Calculations on As-site Ge (next to 3 Al and 1 In) in In2Al2P3As (space group R3m) (sublattice concentration 1/6) with r2SCAN yield a length of lattice vector a of 4.049 Å, a unit-cell edge length c of 80.03 Å, a doped-site bond distance d_avg, averaged over the 4 nearest neighbours of 2.492 Å and a per-atom volume change ΔV/V_0 of 0.106 %.

With HSE06, we obtain for Ba-site Sr (site 1 of 2) in Ba3W2O9 (space group R-3m) (sublattice concentration 1/12) a length of lattice vector a of 5.712 Å, a unit-cell edge length c of 20.95 Å, a doped-site bond distance d_avg, averaged over the 12 nearest neighbours of 2.783 Å and a per-atom volume change ΔV/V_0 of -0.637 %.